Within HSE, Ba2SrIn3Sn3H3 in R3 is found to have a D_calc of 5.649 g/cm3, an average nearest-neighbor distance ⟨dNN⟩ of 2.362 angstrom, a length of lattice vector a of 8.200 angstrom, a c of 16.14 angstrom, a mean Ba–neighbor distance (3 nearest neighbors) of 2.809 angstrom and a mean Sr–neighbor distance (3 nearest neighbors) of 2.672 angstrom.
Within HSE, Al2AsBi in R3m (at the lattice parameters of Al2AsSb) is found to have a calculated minimum vertical band gap of 0.607 eV.
HfRh2Zn in Pmmm (at the lattice parameters of TaRh2Zn) was studied in rev-vdW-DF2, where its DOS within ~0.2 eV of EF equals 0.296 states/eV per atom and its average vF equals 5.923 10⁵ m/s.
Within HSE, LaAgCdSb2 in P3m1 is found to have an atomic volume of 28.7 Å^3/atom.
Within r²SCAN, CaLiAuAl in Cmc2_1 (at the lattice parameters of CaMgAuAl) is found to have a calculated energy band gap of 0.00 eV.
Ti2Sn3S7Se3 in P3m1 (-0.75% [11-20] uniaxial strain) was studied in r2SCAN+D3(BJ) (remark: doubtful), where its strain-induced change in total energy equals 0.499 meV per atom and its tension-positive uniaxial stress equals -0.956 GPa.
Within HISS, TiCuAg in P6_3/mmc is found to have a calculated energy band gap of 0.00 eV.
Within vdW-DF, ordered CsNaSe0.5Te0.5 in P4mm is found to have a ΔEf of -1.31 eV atom⁻¹.